First-principles data

crystal, symmetry, theory, result
Pt2CuAl3, "P-3m1, no. 164", PET-OMat-S (machine-learned potential), Voigt–Reuss–Hill shear modulus 35.01 GPa; aggregate Young's modulus Y (VRH) 97.45 GPa; second-order elastic constant C11 237.1 GPa; second-order elastic constant C12 129.8 GPa; second-order elastic constant C13 95.98 GPa; second-order elastic constant C33 237.2 GPa
Hg6S2TeSe3, "P1, no. 1", Stillinger-Weber (force field), Voigt–Reuss–Hill shear modulus 19.41 GPa; aggregate Young's modulus Y (VRH) 52.07 GPa; highest zone-center phonon frequency of the computed cell 335.0 cm-1; ΔH_mix relative to Hg3SSe2 (Cc) and Hg3STe2 (Cc) 3.393 meV per atom; isotropic Poisson ratio (VRH) 0.342; polycrystalline longitudinal elastic wave velocity v_l 3.158 km s⁻¹
RhNiCuIn, "F-43m, no. 216", PET-OMat-S (machine-learned potential), Voigt–Reuss–Hill shear modulus 39.48 GPa; aggregate Young's modulus Y (VRH) 109.2 GPa; second-order elastic constant C11 171.5 GPa; second-order elastic constant C12 146.4 GPa; second-order elastic constant C44 80.92 GPa; isotropic Poisson ratio (VRH) 0.383
Cu2MnSiSe2Te2, "Fmm2, no. 42", DFT (PBEsol), Voigt–Reuss–Hill shear modulus 21.81 GPa; aggregate Young's modulus Y (VRH) 58.62 GPa; highest spin magnetic moment among all atomic sites 4.127 Bohr magnetons; isotropic Poisson ratio (VRH) 0.344; polycrystalline longitudinal elastic wave velocity v_l 4.079 km s⁻¹; transverse elastic wave velocity in the polycrystal 1.989 km s⁻¹
Li6YLuBi4, C2/m, DFT (PBEsol), Voigt–Reuss–Hill shear modulus 30.13 GPa; aggregate Young's modulus Y (VRH) 72.89 GPa; isotropic Poisson ratio (VRH) 0.210; polycrystalline longitudinal elastic wave velocity v_l 3.356 km s⁻¹; transverse elastic wave velocity in the polycrystal 2.034 km s⁻¹; elastic Debye temperature θ_D 240.0 K
La2AgSi, "Fm-3m, no. 225", MACE-MPA-0 (machine-learned potential), Voigt–Reuss–Hill shear modulus 19.63 GPa; aggregate Young's modulus Y (VRH) 52.44 GPa; second-order elastic constant C11 71.81 GPa; second-order elastic constant C12 43.90 GPa; second-order elastic constant C44 24.68 GPa; isotropic Poisson ratio (VRH) 0.336
Ca4TeSeF4, "Cmmm, no. 65", PET-MAD-S 1.6+D3(BJ) (machine-learned potential), Voigt–Reuss–Hill shear modulus 34.71 GPa; aggregate Young's modulus Y (VRH) 87.69 GPa; highest zone-center phonon frequency of the computed cell 384.0 cm-1; ΔH_mix relative to Ca2TeF2 (I4/mmm) and Ca2SeF2 (I4/mmm) 7.244 meV per atom; isotropic Poisson ratio (VRH) 0.263; polycrystalline longitudinal elastic wave velocity v_l 5.192 km s⁻¹
half-Heusler LiAlSn, -, DFT (PBEsol), Voigt–Reuss–Hill shear modulus 32.99 GPa; aggregate Young's modulus Y (VRH) 80.42 GPa; second-order elastic constant C11 81.03 GPa; second-order elastic constant C12 31.05 GPa; second-order elastic constant C44 39.72 GPa; isotropic Poisson ratio (VRH) 0.219